Compound & Symmetry & System & Theory & Remark & Result \\
\hline
1T-TaSe2 & P-3m1 & (0001) surface, ending in Se over Ta & r2SCAN+rVV10 & - & surface formation energy 0.2 J/m2 \\
4H-SiC & - & Ni$_{C}$, 2a site at (0, 0, 0.19) & DD-RSH-CAM & - & ZPL (h⁺ capture at q = +1) 1.69 eV; Franck-Condon shift d$_{FC}$ for capture of a hole by a center of charge +1 0.63 eV; avg. phonon energy (h⁺ capture at q = +1) 58 meV; classical energy barrier for hole capture by multiphonon emission at charge +1 0.46 eV; PL peak position for radiative hole capture by the +1 charge state 1.07 eV; free-to-bound emission linewidth at 300 K (hole capture in charge state +1) 0.50 eV \\
(100) intermetallic TaNb$_2$Mo$_3$ surface & P4/mmm & top layer 3 Mo, then TaNb$_2$ and, on the other side, top layer TaNb$_2$, then 3 Mo & r²SCAN & - & mean E$_{surf}$ 3.34 J/m2; average isotropic surface stress (positive = tensile) 1.7 N/m \\
(01$\bar{1}$2) rhombohedral V$_2$O$_3$ surface & - & top layer O, then V & r²SCAN & - & azimuthally averaged tensile surface stress 0.4 N/m \\
(101) intermetallic Sr$_2$YRh$_4$Sn$_3$ surface & P$\bar{4}$m2 & top layer Sr, then RhSn & r²SCAN & - & vacuum work function 3.1 eV \\
Mg$_2$GaPN$_4$ & Pmn2$_1$ & v$_{P}^{×}$, at the P-rich extreme & r²SCAN & - & ΔE$_f$ 9.0 eV \\
cadmium manganese oxide (Cd$_2$Mn$_3$O$_8$) & C2/m & (100) surface plane, top layer Cd, then 4 O & r2SCAN+U & - & azimuthally averaged tensile surface stress -2.4 N/m \\
MnSiO3 & Pbcn & (001) surface, ending in O over SiO, from the bulk band edges & r2SCAN+U & - & ionization potential 6.3 eV \\
(100) intermetallic BaSrAg$_2$ surface & Amm2 & top layer BaAg, then SrAg & r²SCAN & - & vacuum work function 2.4 eV \\
holmium rhenium boride (Ho$_3$ReB$_7$) & Cmcm & B diffusion via vacancies, path: the easiest that leads in all three directions & r2SCAN on a learned potential's paths & - & migration barrier E$_m$ for 3D percolation 3.44 eV \\
Ba2LaAg5S6 & C2/m & K on Ba's site, in the growth that favours it most & r2SCAN with HSE06 band edges & - & defect formation energy of the 0 charge state for E$_F$ at the valence band edge 0.77 eV; defect formation energy of the -1 charge state for E$_F$ at the valence band edge 0.83 eV \\
half-Heusler DyPdBi & - & O$_{Bi}$, growth conditions most conducive to defect formation & r2SCAN with HSE06 band edges & - & defect formation energy of the -1 charge state for E$_F$ at the valence band edge 4.26 eV \\
Bi2CuSbO6 & #14 & Sn_Bi defect, growth conditions giving the lowest defect formation energy & r2SCAN with HSE06 band edges & - & formation energy for E$_F$ in the middle of the band gap 1.78 eV \\
zinc indium gallium oxide (ZnInGaO$_4$) & R3m & Si$_{O}$, 3a site at x = 0, y = 0, z = 0.92, growth conditions giving the lowest defect formation energy & r2SCAN with HSE06 band edges & further charges may be stable & defect formation energy of the +4 charge state for E$_F$ at the valence band edge -5.44 eV \\
AgZn2AlSe4 & I-42m & In on Zn's site & DD-RSH-CAM & further charges may be stable & (+/0) CTL above the VBM 2.69 eV; (+/0) CTL below the CBM 0.14 eV; (0/-) CTL above the VBM 2.81 eV; (0/-) CTL below the CBM 0.03 eV \\
zircon-type HfSiO$_4$ & - & interstitial Ti (Ti$_{i}$) diffusion, 2+ charge state, unpaired electrons: 2 & HSE & - & E$_m$ along [0 0 1] 0.33 eV \\
AgGaSiSe4 & I-4 & Si vacancy & HSE & further charges may be stable & (2-/3-) CTL above the VBM 2.01 eV; (2-/3-) CTL below the CBM 0.64 eV; (3-/4-) CTL above the VBM 2.47 eV; (3-/4-) CTL below the CBM 0.17 eV \\
(100) KBaAsO$_4$ surface & Pnma & top layer Ba (out of BaO), then O (out of BaO), K, O, 2 O, As, As, 2 O, O, K, BaO, BaO and K & r²SCAN & - & outward displacement of the outermost Ba atoms relative to the slab centre -0.15 Å \\
MgO & Fm-3m & B on Mg's site next to Ga on Mg's site & HSE & B_Mg–Ga_Mg(-3) has rearranged away from the named sites; the host may rearrange around B_Mg–Ga_Mg(-3); some electrons of B_Mg–Ga_Mg(-3) may be the host's own; shallow levels aren't counted & most negative thermodynamically stable charge state -3 e \\
ZrRuIrGa & F-43m & (100) surface, ending in half a plane of RuIr over ZrGa & r²SCAN & - & azimuthally averaged tensile surface stress 3.1 N/m \\
(10$\bar{1}$0) KCdZn$_2$(BO$_3$)$_2$F surface & P$\bar{3}$1c & top layer Zn$_2$F (out of Zn$_2$B$_2$O$_2$F), then 2 O, B$_2$O$_2$ (out of Zn$_2$B$_2$O$_2$F) and 2 O & r²SCAN & - & calculated surface bandgap E$_g$ 3.03 eV \\
Al$_5$As$_3$S$_3$ & Pmm2 & - & r2SCAN with HSE06 band edges & - & Fermi-level limit for hole doping measured upward from the top of the valence band 0.44 eV; depth of the n-type pinning level below E$_C$ -0.05 eV \\
(110) intermetallic Sc$_6$Rh$_7$Al$_{16}$ surface & Fm$\bar{3}$m & top layer Sc$_2$Rh$_3$Al$_8$, then 2 Al and, on the other side, top layer 2 Al, then 2 Sc & r²SCAN & - & mean E$_{surf}$ 1.67 J/m2; average isotropic surface stress (positive = tensile) 2.1 N/m \\
(0001) μ-Mo$_6$Fe$_7$ surface & - & top layer Mo, then 3 Fe & r²SCAN & - & vacuum work function 4.0 eV \\
strontium manganese rhenium oxide (Sr$_2$MnReO$_6$) & P2$_1$/c & (10$\bar{1}$) surface plane, top layer O, then O and O & r²SCAN & - & azimuthally averaged tensile surface stress 1.3 N/m \\
BN & - & Br migration by the interstitial mechanism, hexagonal, charge +1 & r²SCAN & this method missed its lab check & activation energy for migration in the (0 0 1) plane 0.18 eV \\
Fe3N & C2221 & (001) surface, ending in half a plane of N over 3 Fe & r²SCAN & - & outward displacement of the outermost N atoms relative to the slab centre -0.17 Å \\
AgSnTeSe & R$\bar{3}$m & - & r2SCAN+rVV10 & - & exfoliation energy 22.1 meV Å⁻²; layer exfoliation energy (ΔE$_{exf}$) 42 meV per atom; single-layer electronic density of states at the Fermi energy 0.28 per eV per atom; work function of the layer 5.02 eV; monolayer thickness excluding van der Waals radii 11.01 Å \\
gallium aluminum antimonide (GaAl$_3$Sb$_4$) & P$\bar{4}$3m & (100) surface plane, top layer half a plane of GaAl, then 2 Sb & r2SCAN+rVV10 & - & azimuthally averaged tensile surface stress 1.1 N/m \\
lithium aluminum nitride (Li$_3$AlN$_2$) & Ia$\bar{3}$ & Li$_{Al}$ & DD-RSH-CAM & - & (4+/3+) CTL above the VBM 0.32 eV; (4+/3+) CTL below the CBM 4.84 eV; (0/-) CTL above the VBM 1.55 eV; (0/-) CTL below the CBM 3.61 eV; (-/2-) CTL above the VBM 2.20 eV; (-/2-) CTL below the CBM 2.96 eV \\
(110) intermetallic Zr$_3$Ga$_2$ surface & P4/mbm & top layer half a plane of Zr, then Zr & r²SCAN & - & local moment on the zirconium atoms nearest the surface 0.68 μ_B \\
Pd$_2$Ge$_{0.476}$As$_{0.524}$ & P$\bar{6}$2m & disordered solid solution & r²SCAN & - & mixing energy -9.1 meV per atom; mixing enthalpy interaction parameter -0.109 eV per shared site; density 10.37 g/cm³; departure of the cell volume from Vegard's law (positive if larger) -0.4 % \\